Calculated properties

With GGA-PBEsol, we obtain for diffusion of the Ge interstitial or interstitialcy along the Σ7 (321)[-111] symmetric tilt grain boundary in diamond-cubic Si (charge 0) (remark: not checked against measurements) a segregation energy relative to the same defect in bulk Si (negative = favorable) of -2.08 eV.
With r2SCAN-D4//ωB97X-D3(BJ), we obtain for the reactant complex of the gas-phase oxidative addition Rh(C2H4)(acac) + SiH2Cl2 → Rh(SiH2Cl)(C2H4)(acac)Cl (singlet; acac: acetylacetonate) (remark: not checked against measurements) an enthalpy relative to the separated reactants at 298 K of -200.1 kJ mol⁻¹.
Calculations on gaseous PtCl3 (name: platinum trichloride) with ωB97M-V//ωB97X-D3(BJ) yield a cation energy change on optimisation from the neutral molecule's geometry of -0.47 eV and a ΔE_relax (anion, neutral geometry → anion geometry) of -0.17 eV.
Calculations on H₃O⁺-assisted Si–O bond cleavage by HF in the low-k organosilicate cluster model Si(CH₃)₂(OH)-OH in aqueous solution (3 further explicit waters, etchant at 1 mol/L, its parts already together, direct path with no adduct) with PBE0-D3(BJ)/SMD//B3LYP-D4 (remark: this method missed its lab check; the change with temperature is unreliable) yield a base-10 logarithm of the per-bond Eyring rate in s⁻¹ at 80 °C and a pre-associated etchant concentration of 1 mol L⁻¹ of 2.4.
Calculations on an O atom (neighbours Ga at 1.83 Å (which has 4 O), Zn at 1.97 Å (3 O), In at 2.12 Å (5 O); H at 2.08 Å; 2.08 Å from the defect) at an O vacancy holding two H (charge +1; as two H on metals; the missing O was bonded to 1 In, 1 Ga and 2 Zn; nearest metals Ga at 1.7 Å, Zn at 1.9 Å, Zn at 2.3 Å, In at 2.8 Å and Zn at 3.5 Å) in amorphous oxide with a metal composition of In:Ga:Zn = 1:3:2 with LAK on r2SCAN geometries (remark: a learned potential made the glass; this form is never the stable one in HSE06) yield a ¹⁷O isotropic hfcc of -116 MHz, a principal ¹⁷O hyperfine coupling constant of smallest magnitude of -81.0 MHz, a ¹⁷O hyperfine principal value (intermediate in magnitude) of -81.0 MHz and a principal ¹⁷O HFCC (largest in magnitude) of -184 MHz.
With r²SCAN, we obtain for a Ga atom (with a share of the trapped electrons; neighbours O at 1.88, 1.98 and 2.04 Å; nearest metal Ga at 2.63 Å; 1.52 Å from the defect) at an O vacancy (charge 0; the missing O was bonded to 3 Ga; nearest metals Ga at 1.5 Å, Ga at 1.6 Å, Ga at 2.5 Å, Ga at 3.3 Å and Ga at 3.3 Å) in amorphous Ga2O3 (remark: such values missed their lab check; a learned potential made the glass) a gallium-71 quadrupolar coupling C_Q of -29.0 MHz and an asymmetry parameter η of the electric field gradient tensor of 0.73.
With RPBE//r2SCAN+rVV10, we obtain for the reaction C6H17N2Si* + H2 → SiMe2(NMe2)2 + H* at a full inhibitor layer of bis(dimethylamino)dimethylsilane (bound by SiMe2(NMe2)2 → SiC6H17N2* + ½ H2; 2.0 per nm²) on Mo (110), bare (1.54 nm² cell) (remark: r2SCAN+rVV10 missed its lab check on layers' densities and losses) an adsorbed-product state energy with respect to the isolated reactants of -0.29 eV, a ΔE_rxn (separated reactants → separated products) of -2.47 eV and a desorption energy E_des of the gas-phase product of -2.18 eV.
Calculations on a Si atom (bonded to H and 3 N) of intact adsorbed SiH(NMe2)3 on bare (111)-oriented copper surface (coverage 1.14 per nm²) with r2SCAN+rVV10 yield a bond distance R(Si–H) of 1.57 Å, a bond distance R(Si–N) of 1.70 Å and a vertical position with respect to the top non-H surface atom prior to adsorption of 3.3 Å.